mTASK gives Cs4Ag2AsBi in Amm2 a reciprocal of the direction-averaged inverse hole effective mass of 1.919 m_e.
DFT-PBEsol gives K2AcBiTe4 in P2/m, monoclinic a reciprocal of the direction-averaged inverse hole effective mass of 0.527 m_e.
rVV10 predicts that Ga7AlS8 in P3m1, trigonal has a reciprocal of the direction-averaged inverse hole effective mass of 0.407 m_e.
DFT-r2SCAN predicts that GaAl4As4Sb in Imm2, orthorhombic has a reciprocal of the direction-averaged inverse hole effective mass of 0.247 m_e.
MGGAC gives Na2ZnBr4 in Cmmm, orthorhombic (remark: doubtful) a reciprocal of the direction-averaged inverse hole effective mass of 1.357 m_e.
DFT-PBEsol gives Sc2Hf2O7 in Fd-3m (remark: doubtful) a reciprocal of the direction-averaged inverse hole effective mass of 0.779 m_e.
r2SCAN+D3(BJ) predicts that B2ClBr5 in Pm, monoclinic (remark: doubtful) has a reciprocal of the direction-averaged inverse hole effective mass of 2.309 m_e.
DFT-r2SCAN predicts that SrSnS3 in Cmcm, orthorhombic has a reciprocal of the direction-averaged inverse hole effective mass of 0.612 m_e, a shear modulus (VRH average) of 34.14 GPa, a Young's modulus (Voigt–Reuss–Hill average) of 86.83 GPa, a Hill-averaged Poisson ratio of 0.272 and a v_L (polycrystal) of 5.006 km s⁻¹.
DFT-r2SCAN gives LuScTa2O8 in P2, monoclinic (+1.5% biaxial strain in (100), no Poisson relaxation) a reciprocal of the direction-averaged inverse hole effective mass of 2.229 m_e, an energy difference ΔE with respect to the unstrained lattice of 5.113 meV atom⁻¹ and a mean in-plane stress σ_∥ (positive = tensile) of 5.100 GPa.
DFT-r2SCAN gives Cd2AsN3 in Cmc2_1, orthorhombic a reciprocal of the direction-averaged inverse hole effective mass of 1.024 m_e.
DFT-r2SCAN predicts that GeTiO4 in C2, monoclinic (at the lattice parameters of GeSiO4) (remark: doubtful) has a reciprocal of the direction-averaged inverse hole effective mass of 4.151 m_e.
DFT-HSE06 predicts that Li3VO4 (lithium orthovanadate) in I-42m, tetragonal (remark: doubtful) has a reciprocal of the direction-averaged inverse hole effective mass of 5.231 m_e.
rVV10 predicts that InSbS2 in R3m has a reciprocal of the direction-averaged inverse hole effective mass of 0.288 m_e.
DFT-r2SCAN predicts that Zn2SnSiO6 in R3 has a reciprocal of the direction-averaged inverse hole effective mass of 2.431 m_e, a shear modulus (VRH average) of 110.6 GPa, a Young's modulus (Voigt–Reuss–Hill average) of 286.1 GPa, a C11 of 424.3 GPa and a C12 of 178.5 GPa.
DFT-HSE06 gives MgMnSe2 in P-4m2, tetragonal (+2% biaxial strain in (001), no Poisson relaxation) a reciprocal of the direction-averaged inverse hole effective mass of 0.413 m_e and a highest spin magnetic moment among all atomic sites of 4.511 μB.
DFT-r2SCAN predicts that Cs2K2CdAsP in R-3m, rhombohedral (R-3m ordering, 100% unlike pairs) has a reciprocal of the direction-averaged inverse hole effective mass of 1.452 m_e and an energy relative to the R3m ordering of -0.068 meV atom⁻¹.
HLE17 gives H5NCl2 in Imm2, orthorhombic (shear strain of +5.4% between the [010] and [001] directions) (remark: doubtful) a reciprocal of the direction-averaged inverse hole effective mass of 5.339 m_e.
vdW-DF-cx predicts that Ge4SnO5 in I4 (remark: doubtful) has a reciprocal of the direction-averaged inverse hole effective mass of 1.621 m_e.
DFT-PBEsol gives KSnAs in P6_3mc, hexagonal a reciprocal of the direction-averaged inverse hole effective mass of 0.305 m_e.
DFT-r2SCAN predicts that YAlCO in R-3m, rhombohedral (-2.4% strain along [11-20], no Poisson relaxation) has a reciprocal of the direction-averaged inverse hole effective mass of 0.432 m_e, an energy difference ΔE with respect to the unstrained lattice of 8.120 meV atom⁻¹ and a uniaxial stress (tension positive) of -8.095 GPa.
rev-vdW-DF2 predicts that anorpiment (As2S3) in P-1 (at 1 GPa) has a reciprocal of the direction-averaged inverse hole effective mass of 1.131 m_e and a median optical excitation energy of 4.332 eV.
DFT-PBEsol gives SrPbSn2O6 in I-42m, tetragonal (ε_biax = +3% in the (100) plane) a reciprocal of the direction-averaged inverse hole effective mass of 1.150 m_e, a median optical excitation energy of 6.228 eV and a mean in-plane stress σ_∥ (positive = tensile) of 7.275 GPa.
DFT-r2SCAN predicts that ScBr2I in C2/m, monoclinic (ε_biax = -2.4% in the (001) plane) (remark: doubtful) has a reciprocal of the direction-averaged inverse hole effective mass of 0.809 m_e.
DFT-r2SCAN predicts that SrCa2TeN4 in Pmn2_1, orthorhombic has a reciprocal of the direction-averaged inverse hole effective mass of 1.951 m_e and a median optical excitation energy of 6.604 eV.